Relaxed structures from a DFT study of AlHBr2 adsorbed on Al-terminated D023-ZrAl3(110)

They can include metastable forms and reference structures, such as a clean host or a free molecule. Learned potentials proposed many of the starting structures, and made any amorphous part.

A slab (Al67Br2HZr18), relaxed in rev-vdW-DF2 with the first 48 atoms held:
88
Lattice="12.1265 0 0 -0.2084 12.1247 0 0 0 25" pbc="T T F"
Al 6.063 0 6
Al 0.993 1.01 6
Al 8.05 2.021 6
Al 2.979 3.031 6
Al 10.036 4.042 6
Al 4.966 5.052 6
Al -0.104 6.062 6
Al 6.952 7.073 6
Al 1.882 8.083 6
Al 8.938 9.094 6
Al 3.869 10.104 6
Al 10.925 11.114 6
Al 3.529 0.505 7.417
Zr 10.662 1.439 7.417
Zr 5.437 2.602 7.417
Al 0.444 3.537 7.417
Al 7.502 4.546 7.417
Zr 2.508 5.481 7.417
Zr 9.41 6.644 7.417
Al 4.416 7.579 7.417
Al 11.474 8.588 7.417
Zr 6.481 9.523 7.417
Zr 1.256 10.685 7.417
Al 8.389 11.62 7.417
Al 6.063 0 8.834
Al 0.993 1.01 8.834
Al 8.05 2.021 8.834
Al 2.979 3.031 8.834
Al 10.036 4.042 8.834
Al 4.966 5.052 8.834
Al -0.104 6.062 8.834
Al 6.952 7.073 8.834
Al 1.882 8.083 8.834
Al 8.938 9.094 8.834
Al 3.869 10.104 8.834
Al 10.925 11.114 8.834
Zr 3.451 0.581 10.25
Al 10.584 1.516 10.25
Al 5.515 2.525 10.25
Zr 0.522 3.46 10.25
Zr 7.423 4.623 10.25
Al 2.43 5.558 10.25
Al 9.488 6.567 10.25
Zr 4.495 7.502 10.25
Zr 11.396 8.665 10.25
Al 6.403 9.599 10.25
Al 1.334 10.608 10.25
Zr 8.467 11.543 10.25
Al 6.066 0.006 11.583
Al 8.046 2.018 11.585
Al 10.039 4.038 11.575
Al 12.018 6.064 11.59
Al 1.885 8.084 11.605
Al 3.868 10.108 11.572
Al 1.004 1.021 11.716
Al 2.965 3.015 11.711
Al 4.978 5.066 11.706
Al 6.953 7.071 11.697
Al 8.961 9.108 11.723
Al 10.915 11.096 11.723
Zr 10.645 1.435 13.043
Zr 2.488 5.489 13.031
Zr 6.482 9.542 13.04
Zr 5.424 2.616 13.069
Zr 9.422 6.625 13.051
Zr 1.271 10.683 13.052
Al 0.478 3.474 13.344
Al 3.462 0.572 13.404
Al 4.477 7.528 13.356
Al 8.459 11.552 13.427
Al 7.418 4.625 13.453
Al 11.452 8.603 13.452
Al 6.069 0.02 14.236
Al 8.04 2.018 14.239
Al 10.007 4.016 14.217
Al 3.896 10.145 14.214
Al 11.985 5.994 14.331
Al 1.935 8.171 14.349
Al 0.993 1.029 14.536
Al 2.959 3.023 14.521
Al 6.958 7.1 14.491
Al 8.963 9.095 14.544
Al 10.926 11.089 14.543
Al 4.939 5.043 14.623
Al 2.395 5.987 15.767
H 2.23 7.73 16.033
Br 0.337 5.573 16.988
Br 4.332 5.569 17.198

A slab (Al67Br2HZr18), relaxed in rev-vdW-DF2 with the first 48 atoms held:
88
Lattice="12.1265 0 0 -0.2084 12.1247 0 0 0 25" pbc="T T F"
Al 6.063 0 6
Al 0.993 1.01 6
Al 8.05 2.021 6
Al 2.979 3.031 6
Al 10.036 4.042 6
Al 4.966 5.052 6
Al -0.104 6.062 6
Al 6.952 7.073 6
Al 1.882 8.083 6
Al 8.938 9.094 6
Al 3.869 10.104 6
Al 10.925 11.114 6
Al 3.529 0.505 7.417
Zr 10.662 1.439 7.417
Zr 5.437 2.602 7.417
Al 0.444 3.537 7.417
Al 7.502 4.546 7.417
Zr 2.508 5.481 7.417
Zr 9.41 6.644 7.417
Al 4.416 7.579 7.417
Al 11.474 8.588 7.417
Zr 6.481 9.523 7.417
Zr 1.256 10.685 7.417
Al 8.389 11.62 7.417
Al 6.063 0 8.834
Al 0.993 1.01 8.834
Al 8.05 2.021 8.834
Al 2.979 3.031 8.834
Al 10.036 4.042 8.834
Al 4.966 5.052 8.834
Al -0.104 6.062 8.834
Al 6.952 7.073 8.834
Al 1.882 8.083 8.834
Al 8.938 9.094 8.834
Al 3.869 10.104 8.834
Al 10.925 11.114 8.834
Zr 3.451 0.581 10.25
Al 10.584 1.516 10.25
Al 5.515 2.525 10.25
Zr 0.522 3.46 10.25
Zr 7.423 4.623 10.25
Al 2.43 5.558 10.25
Al 9.488 6.567 10.25
Zr 4.495 7.502 10.25
Zr 11.396 8.665 10.25
Al 6.403 9.599 10.25
Al 1.334 10.608 10.25
Zr 8.467 11.543 10.25
Al 6.067 0.005 11.586
Al 8.045 2.019 11.587
Al 10.04 4.042 11.589
Al -0.103 6.068 11.567
Al 1.877 8.083 11.598
Al 3.869 10.103 11.578
Al 0.994 1.006 11.695
Al 2.971 3.016 11.705
Al 4.982 5.068 11.716
Al 6.957 7.075 11.694
Al 8.959 9.112 11.723
Al 10.912 11.092 11.726
Zr 10.639 1.441 13.04
Zr 2.496 5.484 13.041
Zr 9.433 6.635 13.048
Zr 6.48 9.545 13.04
Zr 5.428 2.612 13.077
Zr 1.276 10.664 13.052
Al 3.456 0.573 13.444
Al 0.518 3.44 13.357
Al 7.468 4.605 13.403
Al 4.492 7.512 13.364
Al 11.445 8.625 13.438
Al 8.454 11.558 13.415
Al 6.062 0.015 14.239
Al 8.043 2.021 14.245
Al 10.05 4.03 14.243
Al -0.102 6.017 14.206
Al 3.884 10.119 14.221
Al 1.916 8.099 14.334
Al 0.966 0.988 14.482
Al 6.975 7.097 14.479
Al 8.962 9.108 14.542
Al 10.919 11.093 14.542
Al 2.973 3.02 14.592
Al 5.05 5.038 14.625
Al 2.772 5.615 15.819
H 4.521 5.471 16.231
Br 2.294 3.611 17.142
Br 2.173 7.588 17.056

A slab (Al67Br2HZr18), relaxed in rev-vdW-DF2 with the first 48 atoms held:
88
Lattice="12.1265 0 0 -0.2084 12.1247 0 0 0 25" pbc="T T F"
Al 6.063 0 6
Al 0.993 1.01 6
Al 8.05 2.021 6
Al 2.979 3.031 6
Al 10.036 4.042 6
Al 4.966 5.052 6
Al -0.104 6.062 6
Al 6.952 7.073 6
Al 1.882 8.083 6
Al 8.938 9.094 6
Al 3.869 10.104 6
Al 10.925 11.114 6
Al 3.529 0.505 7.417
Zr 10.662 1.439 7.417
Zr 5.437 2.602 7.417
Al 0.444 3.537 7.417
Al 7.502 4.546 7.417
Zr 2.508 5.481 7.417
Zr 9.41 6.644 7.417
Al 4.416 7.579 7.417
Al 11.474 8.588 7.417
Zr 6.481 9.523 7.417
Zr 1.256 10.685 7.417
Al 8.389 11.62 7.417
Al 6.063 0 8.834
Al 0.993 1.01 8.834
Al 8.05 2.021 8.834
Al 2.979 3.031 8.834
Al 10.036 4.042 8.834
Al 4.966 5.052 8.834
Al -0.104 6.062 8.834
Al 6.952 7.073 8.834
Al 1.882 8.083 8.834
Al 8.938 9.094 8.834
Al 3.869 10.104 8.834
Al 10.925 11.114 8.834
Zr 3.451 0.581 10.25
Al 10.584 1.516 10.25
Al 5.515 2.525 10.25
Zr 0.522 3.46 10.25
Zr 7.423 4.623 10.25
Al 2.43 5.558 10.25
Al 9.488 6.567 10.25
Zr 4.495 7.502 10.25
Zr 11.396 8.665 10.25
Al 6.403 9.599 10.25
Al 1.334 10.608 10.25
Zr 8.467 11.543 10.25
Al 6.066 0.002 11.582
Al 8.05 2.018 11.586
Al 10.045 4.037 11.588
Al -0.101 6.069 11.566
Al 1.876 8.08 11.619
Al 3.865 10.103 11.572
Al 1.004 1.019 11.715
Al 2.966 3.02 11.711
Al 4.974 5.07 11.713
Al 6.952 7.074 11.691
Al 8.957 9.112 11.721
Al 10.913 11.096 11.722
Zr 10.647 1.436 13.046
Zr 9.423 6.63 13.048
Zr 6.476 9.541 13.041
Zr 1.27 10.676 13.043
Zr 5.434 2.605 13.051
Zr 2.485 5.485 13.077
Al 3.474 0.553 13.381
Al 0.498 3.447 13.366
Al 7.417 4.625 13.445
Al 4.474 7.516 13.393
Al 11.45 8.622 13.414
Al 8.457 11.554 13.424
Al 6.065 0.015 14.234
Al 8.04 2.024 14.24
Al 10.023 4.025 14.241
Al 11.992 6.015 14.205
Al 3.877 10.127 14.214
Al 1.908 8.125 14.379
Al 1.002 1.008 14.528
Al 2.984 2.979 14.503
Al 6.967 7.11 14.477
Al 8.963 9.103 14.541
Al 10.929 11.084 14.542
Al 4.947 5.012 14.643
Al 2.339 5.541 15.963
Br 1.932 7.878 16.888
H 1.505 4.661 17.006
Br 4.701 5.361 17.093
